| Compound | Space group | Case | Functional | Remark | Result |
|---|---|---|---|---|---|
| I6 In1 Y1 | - | V_Y (q = 0) center in a sheet, 32-atom cell | HSE12s | - | calculated width of the largest electronic gap close to EF 1.501 eV; calculated highest occupied to lowest unoccupied eigenvalue gap 1.501 eV; cell spin magnetic moment 3 Bohr magnetons; max. atomic spin moment ms 0.386 Bohr magnetons |
| Ca1 Ga4 O7 | C2/c, No. 15 | Ge_O center (site 1 of 4), 1 in 14 | DFT (LDA) | doubtful: it includes the strain energy of another functional's geometry | energy of substitution 7.20 eV |